Q: What does r²SCAN on HSE06 geometries give for Sb on Si's site next to a vacancy of Si in diamond cubic Si in Fd-3m (charge -2, spin 1/2, about D3d symmetry, nucleus: Si with 4 Si at 2.36 Å, 3.84 Å from the atom with the most spin, mean of 6 alike) (remark: probably depends on the cell's size; sensitive to the k-mesh; rough, as it's sensitive to the k-mesh; the isotropic part lacks core polarization)?
A: The isotropic part of the ²⁹Si hyperfine tensor is -5.59 MHz and the anisotropic HF interaction constant b for ²⁹Si (defined by A∥ = a + 2b) is -0.17 MHz.

Task: estimate the PBEsol ΔSCF on r²SCAN+rVV10 geometries result for a C atom (bonded to O and 2 C; one of 2 alike) of intact adsorbed acetylacetone (enol) on bare (110) face of GaAs (coverage 0.74 per nm²) (remark: not checked against measurements; less sure, as electrons probably drifted into a level that the hole pulls down).
Answer: C 1s XPS chemical shift with respect to the C atom of gaseous acetylacetone that is bonded to O and 2 C and lies 1.25, 1.43 and 1.50 Å from its non-hydrogen neighbours -1.12 eV

Task: estimate the transition-state theory on optB88-vdW//r²SCAN+rVV10 (no better than guessing on published processes) result for the initial uptake of HfI4 with no inhibitor on a-WO3 (4.1 OH/nm², model of W native oxide) vs. a-SiO2 (4.1 OH/nm²) (precursor at 10 Pa) (remark: r2SCAN+rVV10 missed its lab check on sticking probabilities; first steps on ideal surfaces, not a film's selectivity; one patch of a glass that a learned potential made; the reference surface relaxed to a lower form; the slab has a lower form; this approach missed its lab check on selectivity).
Answer: orders of magnitude in uptake-rate ratio, oxidized W over SiO2, at 150 °C 0.0, orders of magnitude in uptake-rate ratio, oxidized W over SiO2, at 250 °C 0.0 and orders of magnitude in uptake-rate ratio, oxidized W over SiO2, at 350 °C -0.1

Task: estimate the ωB97M-V//r²SCAN+rVV10 result for the reaction Hf(NMe2)3* + F* → Hf vacancy + HfF(NMe2)3(g) at a top Hf atom (originally bonded to 5 F and 1 O) on amorphous HfO2 surface with an F coverage of 6.7 nm⁻² (1.19 nm² cell) (remark: not checked against measurements; one patch of a glass that a learned potential made; the surface is metastable, as it has a lower form).
Answer: desorption energy of the volatile etch product 5.14 eV

Q: What does PBEsol + defect scattering theory give for Pt replacing Si (Pt_Si) in ZrSi2 in Cmcm, #63 (the 4c Si site whose nearest neighbor is Si at 2.60 Å) (remark: not checked against measurements; may not be converged with the cell's size)?
A: The direction-averaged residual resistivity per atomic percent in the dilute limit is 37.3 μΩ cm per at.%.

Task: estimate the r²SCAN+rVV10//rev-vdW-DF2 result for Rh(hfac) adsorbed on Rh(111) (hfac: hexafluoroacetylacetonate) (remark: the same calculation in rev-vdW-DF2 missed its lab check; the slab's lower magnetic state isn't used).
Answer: ΔE_form, energy zero set by solid Rh and H2O, CH4, HF and H2 gases 10.10 eV

Q: What does PBEsol on r²SCAN+rVV10 geometries give for a free-standing TiO2(100) thin film (rutile, P42/mnm, 6 cation layers) (2×2 cell, with 3 NH3 taken up on each face per 54 Å² cell) (remark: not checked against measurements)?
A: The surface energy per unit area (mean of both faces, relative to the crystal and free NH3 at 0 K) is -0.06 J m-2 and the [E(slab + n NH3) − E(bare slab) − n E(NH3)]/n is -0.978 eV.

Task: estimate the transition-state theory on HSE06-D3(BJ)//r²SCAN+rVV10 result for trichloro(cyclopentadienyl)hafnium adsorbed on amorphous Ta2O5 with 4.7 OH/nm² (1.27 nm² cell) (remark: not checked against measurements; includes a surface proton's move; one patch of a glass that a learned potential made; the slab has a lower form).
Answer: Arrhenius activation energy E_a,des for desorption of the intact molecule, T = 250 °C 2.10 eV, common logarithm of k_des in s⁻¹ for the molecularly adsorbed species leaving intact at 150 °C -6.2, common logarithm of k_des in s⁻¹ for the molecularly adsorbed species leaving intact at 250 °C -1.4, common logarithm of k_des in s⁻¹ for the molecularly adsorbed species leaving intact at 350 °C 1.8 and common logarithm of k_des in s⁻¹ for the molecularly adsorbed species leaving intact at 450 °C 4.1

Task: estimate the scalar-relativistic MP2 result for an isolated system of one neutral scandium atom and one neutral tellurium atom (lowest electronic state found, head-on collision, by centre-of-mass energy) (remark: not checked against measurements).
Answer: turning-point distance for a collision energy of 1000 eV 0.609 Å and turning-point distance for a collision energy of 3000 eV 0.4202 Å

Task: estimate the DFT (r2SCAN) result for Cl at the Σ13 (320)[001] symmetric tilt grain boundary in fcc Cu (substituting on the most open Cu site, one solute atom per 0.69 nm²) (remark: this method missed its lab check).
Answer: segregation energy ΔE_seg from a bulk Cu substitutional site (negative if bound) -0.99 eV

Q: What does r²SCAN ΔSCF give for Si on C's site in C in Fd-3m (charge 0, atom: C with 3 C at 1.52 Å and 1 Si at 1.72 Å, 1.7 Å from the defect) (remark: such values missed their lab check; r2SCAN's shift here is over 100% off that measured for like bonds)?
A: The binding-energy shift of the C 1s photoemission peak from its position in the defect-free material is -1.19 eV, the initial-state component of the carbon 1s XPS chemical shift, referenced to the defect-free host is -1.27 eV and the screening contribution to the C 1s binding-energy shift with respect to the pristine crystal is 0.08 eV.

Q: What does r²SCAN+rVV10//rev-vdW-DF2 give for the reaction Ti(C2H5)(CH3)Cl2* → Ti(C2H4)(CH3)Cl2* + H* on Al-terminated γ-TiAl(110) (remark: this method puts whole depositions too far uphill; the slab's lower magnetic state isn't used)?
A: The reaction energy E_rxn, non-interacting separate adsorbates is 0.07 eV.